DFT results

MS-PBEl gives Au2Al (space group I4/mcm) (remark: doubtful: it includes the strain energy of another functional's geometry) a formation energy from the elements of -0.34 eV/atom. Experimentally, Au2Al (γ) has a formation enthalpy of -104.7 kJ/mol.
MACE-MPA-0 (machine-learned potential) gives Zr2PdCu3In2 (space group P-4m2) a formation energy from the elements of -0.36 eV/atom.
TM predicts that Hf4PtCu (space group P4/mmm) has a formation energy from the elements of -0.42 eV/atom.
PET-OMat-S (machine-learned potential) gives ordered Y2Si0.5Ge0.5S (space group I-4m2) a formation energy from the elements of -1.49 eV/atom.
PBEsol gives CoAuSn4 (space group P4/mmm) a formation energy from the elements of -0.13 eV/atom.
vdW-DF2 gives W3Ta2C5 (space group P-6m2) a formation energy from the elements of -0.20 eV/atom.
PBEsol predicts that Al2NP (space group R3m) has a formation energy from the elements of -0.68 eV/atom.
LDA predicts that NaCaCdInBr6 (space group R3) (remark: doubtful: it includes the strain energy of another functional's geometry) has a formation energy from the elements of -1.50 eV/atom.